Computed values

formula; system; functional; remark; result
clean Co(0001) surface; "reaction Ru(acac)2(CO)2 → C12H13O6Ru* + H* (by C-H scission; Ru(acac)2(CO)2 = bis(acetylacetonato)dicarbonylruthenium), A = 1.47 nm² per cell"; optB88-vdW//r²SCAN+rVV10; "r2SCAN+rVV10 missed its lab check on barriers; a higher saddle may lie on the way; an unconfirmed saddle; crowded by its periodic images; the adsorbed molecule has a nearly broken bond"; activation barrier from the adsorbed state 0.35 eV
amorphous Al2O3 film surface with an areal OH density of 7.2/nm²; reaction Ru(dmpd)2 → Ru(dmpd)* + dmpd* (Ru(dmpd)2 = bis(2,4-dimethylpentadienyl)ruthenium), 2.22 nm² supercell, gas pressure 10 Pa; transition-state theory on ωB97M-V//r²SCAN+rVV10; "r2SCAN+rVV10 missed its lab check on sticking probabilities; a higher saddle may lie on the way; an approximate top, which may be no true saddle; one patch of a glass that a learned potential made; other bonds change too; the product can fall back, so it assumes a further step that takes 1 s; the slab has a lower form; with estimated vibrations"; "log10 of the net rate per site in s⁻¹ at 150 °C, for this reaction in the absence of competing ones -27.8; log10 of the net rate per site in s⁻¹ at 250 °C, for this reaction in the absence of competing ones -25.3; log10 of the net rate per site in s⁻¹ at 350 °C, for this reaction in the absence of competing ones -23.6; log10 of the net rate per site in s⁻¹ at 450 °C, for this reaction in the absence of competing ones -22.4"
clean W(110) surface; "AlCl3 adsorbed on a full inhibitor layer of aniline (bound by aniline → C6H6N* + ½ H2; 2.7 per nm²), less one molecule per cell,, 1.48 nm² supercell, gas pressure 10 Pa"; transition-state theory on optB88-vdW//r²SCAN+rVV10; "not checked against measurements; with estimated vibrations"; base-10 logarithm of the equilibrium fractional coverage of the intact adsorbate at 250 °C, without reactions 0.0
bare amorphous HfO2; "reaction Ru(tmm)(CO)3 → Ru(tmm)(CO)2* + CO (Ru(tmm)(CO)3 = tricarbonyl(trimethylenemethane)ruthenium) at a full inhibitor layer of (dimethylamino)trimethylsilane (bound by SiMe3(NMe2) → SiC3H9* + C2H6N*; 0.8 per nm²), 1.19 nm² cell"; ωB97M-V//r²SCAN+rVV10; "not checked against measurements; one patch of a glass that a learned potential made"; "ΔETS (vs. separated reactants) 0.54 eV; activation barrier from the adsorbed state 1.59 eV; transition-state destabilization by the inhibitor (positive if raised), inhibited minus uninhibited surface at their respective best sites 0.40 eV; reaction energy before product desorption, relative to the separated reactants -0.07 eV; ΔE, separated reactants → separated products 0.17 eV"